DFT results

## Sm₂Ru₂O₇ (Fd3̄m)
r²SCAN results
volume per atom: 12.4 Å³/atom

## Rb2MnCl4 (I4/mmm), (101) surface, ending in half a plane of Cl over Rb
r2SCAN+U+rVV10 results
μ_loc (topmost Mn atoms): 4.40 Bohr magnetons

## β-Si₃N₄, O–O complex (Oᵢ–O_N)
PBE0 results
remark: the host may rearrange around O_N(-1); the host may rearrange around O_i(-2)
Eb (O_N⁻ + Oᵢ²⁻ → (O_N-Oᵢ)³⁻, energy released on pairing): 0.15 eV

## NaNpO₂(CO₃) (Pmn2₁), (110) face, outermost layer O, subsurface half a plane of Np₂O₄, C, O and O, from the bulk band edges
r²SCAN results
E_vac − E_CBM: 3.50 eV

## BN (F-43m), C on B's site next to C on N's site
PBE0 results
remark: at or just beyond a band edge in HSE06
transition level ε(2−/0) measured from the VBM: 6.30 eV
transition level ε(2−/0) measured down from the CBM: 0.25 eV

## ZB InAs, Sn substitutional on As (Sn_As)
r2SCAN+rVV10 with HSE06 band edges results
remark: further charges may be stable
transition level ε(0/+) measured from the VBM: 0.00 eV
transition level ε(0/+) measured down from the CBM: 0.42 eV

## alpha-MoO₃, Li at an interstitial site (Liᵢ)
HSE results
remark: further charges may be stable
zero-phonon transition energy for hole capture by the q = 0 defect: 3.18 eV
lattice reorganization energy λ (h⁺ capture, initial q = 0): 0.76 eV
average phonon energy for hole capture in charge state 0: 80 meV
lower bound to the Huang-Rhys S factor for hole capture at a centre in charge state 0: 9.6
classical hole capture barrier (q = 0): 1.92 eV
peak emission energy Eem for hole capture at charge 0 (if radiative): 2.42 eV

## CaIn2S4 (Cccm), Ca on In's site
r2SCAN with HSE06 band edges results
no. of unpaired electrons for defect charge +1: 0.00
no. of unpaired electrons for defect charge 0: 1
no. of unpaired electrons for defect charge -1: 0.00

## NaYRuH₆ (F4̄3m), Zr substitutional on Y (Zr_Y)
r2SCAN with HSE06 band edges results
spectral width of the emission at room temperature (h⁺ capture, initial q = 0): 0.42 eV

## ErBi₂O₄Cl (P4/mmm), Mg substitutional on Er (Mg_Er)
r2SCAN with HSE06 band edges results
no-phonon line energy for electron trapping by the defect in charge state 0: 1.91 eV
Franck–Condon shift for electron capture at charge 0: 0.93 eV
mean phonon energy ħω for electron capture at q = 0: 40 meV
lower-bound estimate of the Huang–Rhys parameter S for electron trapping in charge state 0: 23.2
classical activation energy for non-radiative electron capture by a centre of charge 0: 0.26 eV
luminescence band maximum for radiative capture of an electron by the defect with charge 0: 0.98 eV

## LiBO2 (I-42d), Be on B's site, in the growth that favours it most
r2SCAN with HSE06 band edges results
defect formation energy at mid-gap: -1.05 eV

## BaNd₂CoS₅(101) surface (I4/mcm), outermost layer half a plane of S, subsurface Nd, from the bulk band edges
r²SCAN results
remark: 4f levels left out
E_vac − E_CBM: 4.58 eV